Simulation summary

At the DFT (LDA) level, MnPd2Al in P4/mmm, tetragonal (remark: not the ground state) shows a near-Fermi-level density of states (DOS, window half-width ≈ 0.2 eV) of 0.499 states/eV per atom, a mean Fermi velocity ⟨v_F⟩ of 3.424 10⁵ m/s, a spin polarization around the Fermi energy of -65.21 % and a maximum site-projected spin moment of 3.653 Bohr magnetons. When MnPd2Al (cubic, Pm-3m) is measured, the ordered moment is 4.4 μB (for Mn, 4.2 K).

At the r2SCAN+rVV10 level, Zr3Ru3Ge2Si in P-62m, hexagonal shows a near-Fermi-level density of states (DOS, window half-width ≈ 0.2 eV) of 0.413 states/eV per atom.

According to optPBE-vdW, Mg3Ni2PdGa3 in P-6, hexagonal (+2% uniaxial strain along [11-20], other dimensions held) (remark: doubtful: it relaxed to a cell whose proportions differ from the given one's by over 8%) has a near-Fermi-level density of states (DOS, window half-width ≈ 0.2 eV) of 0.466 states/eV per atom, a strain energy of 2.232 meV per atom and an applied uniaxial stress (σ > 0 for tension) of 2.311 GPa.

According to WC, MgSc3O in Cmmm has a near-Fermi-level density of states (DOS, window half-width ≈ 0.2 eV) of 0.639 states/eV per atom.